- vapor-phase addition of BCl3 to the niobium complex Nb((CH3)3CN)(N(CH3)2)3 to form Nb(BCl2NC(CH3)3)(N(CH3)2)3Cl: r²SCAN-D4//ωB97X-D3(BJ) (remark: not checked against measurements; a species has a lower, rearranged form) reaction enthalpy at 298 K -151.6 kJ/mol
- protonolysis reaction SiI3CH3(g) + HI(g) → SiI4(g) + CH4(g): CCSD(T)//ωB97X-D3(BJ) reaction enthalpy at 298 K -57.6 kJ/mol
- gas-phase ligand exchange Ti(N(CH3)2)3Cp + Zn(C2H5)2 → Ti(N(CH3)2)2(C2H5)Cp + Zn(N(CH3)2)(C2H5): ωB97M-V//ωB97X-D3(BJ) (remark: not checked against measurements) reaction enthalpy at 298 K 52.2 kJ/mol, Gibbs energy of reaction at 100 °C and 1 bar 50.3 kJ/mol, Gibbs energy of reaction at 200 °C and 1 bar 49.6 kJ/mol, Gibbs energy of reaction at 300 °C and 1 bar 49.0 kJ/mol, Gibbs energy of reaction at 400 °C and 1 bar 48.4 kJ/mol
- gas-phase ligand exchange Ir(Me-amd)(CO)2 + AlCl3 → IrCl(CO)2 + Al(Me-amd)Cl2, Me-amd: N,N'-dimethylacetamidinate: r²SCAN-D4//ωB97X-D3(BJ) (remark: not checked against measurements) reaction enthalpy at 298 K -7.0 kJ/mol
- gas-phase protolysis Ru(C2H5)Cp(CO)2 + CH3SH → Ru(CH3S)Cp(CO)2 + C2H6: PBE0-D3(BJ)//ωB97X-D3(BJ) (remark: the same calculation in ωB97M-V missed its lab check on transition metals' reaction enthalpies) reaction enthalpy at 298 K -82.9 kJ/mol
- gas-phase reaction Hf(N(CH3)2)3Cp + Si(NH2)4 → Hf(N(CH3)2)2(NH2)Cp + Si(NH2)3(N(CH3)2), second reactant: a molecular model of an amino group; surface modeled: silicon nitride: ωB97M-V//ωB97X-D3(BJ) (remark: not checked against measurements) reaction enthalpy at 298 K 0.8 kJ/mol, Gibbs energy of reaction at 100 °C and 1 bar -5.2 kJ/mol, Gibbs energy of reaction at 200 °C and 1 bar -7.1 kJ/mol, Gibbs energy of reaction at 300 °C and 1 bar -9.0 kJ/mol, Gibbs energy of reaction at 400 °C and 1 bar -10.9 kJ/mol
- gas-phase formation of RuO(SiHCl2)F3 and HF from RuOF4 and SiH2Cl2 by silylation: r²SCAN-D4//ωB97X-D3(BJ) (remark: not checked against measurements; a species has a lower, rearranged form) reaction enthalpy at 298 K -70.5 kJ/mol
- gas-phase EtCp protonolysis (EtCp)Rh(CO)2 + N2H4 → Rh(NH2NH)(CO)2 + EtCpH, EtCpH: 1-ethylcyclopentadiene: ωB97M-V//ωB97X-D3(BJ) (remark: this method missed its lab check on transition metals' reaction enthalpies) reaction enthalpy at 298 K 95.2 kJ/mol, Gibbs energy of reaction at 100 °C and 1 bar 88.1 kJ/mol, Gibbs energy of reaction at 200 °C and 1 bar 85.8 kJ/mol, Gibbs energy of reaction at 300 °C and 1 bar 83.5 kJ/mol, Gibbs energy of reaction at 400 °C and 1 bar 81.0 kJ/mol
- the gas-phase oxidative addition RhCp + HF → RhHCpF: PBE0-D3(BJ)//ωB97X-D3(BJ) (remark: the same calculation in ωB97M-V missed its lab check on transition metals' reaction enthalpies) reaction enthalpy at 298 K -102.3 kJ/mol
- gas-phase formation of Nb(SiCl3)I4 and HI from NbI5 and SiHCl3 by silylation: PW6B95-D3(BJ)//ωB97X-D3(BJ) (remark: not checked against measurements) reaction enthalpy at 298 K 79.2 kJ/mol
- vapor-phase conversion of IrCl(CO)3 into Ir(SiH2Cl)Cl2(CO)3 via SiH2Cl2 oxidative addition: CCSD(T)//ωB97X-D3(BJ) (remark: the same calculation in ωB97M-V missed its lab check on transition metals' reaction enthalpies) reaction enthalpy at 298 K 14.3 kJ/mol
- bimolecular gas-phase exchange Ni(CH3)Cl + Al(CH3)3 → Ni(CH3)2 + Al(CH3)2Cl: r²SCAN-D4//ωB97X-D3(BJ) (remark: not checked against measurements; a ground state's spin is unsure) reaction enthalpy at 298 K -8.4 kJ/mol